First-principles data

V_O + N near the interface of a-ZrO₂ on a-Al₂O₃, 0.1 Å into the a-Al₂O₃ from interface 1
functional: r2SCAN meta-GGA
remark: one site in one model; not checked against measurements
detachment energy of nitrogen as a free atom, with the charge state staying at +1: 4.80 eV
detachment energy of nitrogen as a free atom, with the charge state staying at 0: 6.43 eV
binding energy E_b referenced to an isolated N atom, positive for a bound state, for the Fermi level at the conduction band minimum of amorphous ZrO₂: 8.82 eV

an O vacancy with added N near the interface of amorphous HfO2 on amorphous SiO2, 1.2 Å into the amorphous HfO2 from interface 1
functional: HISS
remark: one site in one model; includes a wider rearrangement of the stack; not checked against measurements
detachment energy of nitrogen as a free atom, with the charge state staying at +1: 4.06 eV

an O vacancy with added N near the interface of SiO2 on Si(001) (model 3), 0.4 Å into the amorphous SiO2 from interface 1
functional: r2SCAN meta-GGA
remark: one site in one model; the defect moves or rebonds away from this site; not checked against measurements
detachment energy of nitrogen as a free atom, with the charge state staying at +1: 9.63 eV
dissociation energy to release a free N atom with the Fermi level at the VBM of Si (positive if bound): 6.95 eV
dissociation energy to release a free N atom with the Fermi level at midgap of Si (positive if bound): 6.57 eV

V_O + N near the interface of a-HfO₂ on a-Al₂O₃, 0.1 Å into the a-Al₂O₃ from interface 1
functional: r2SCAN meta-GGA
remark: one site in one model; the defect moves or rebonds away from this site; a lower structure may be missing; an unsure charge correction; its depth differs with its charge; not checked against measurements
energy gain on capture of a free N atom (positive if bound), Fermi level at the a-HfO₂ valence band maximum: 2.82 eV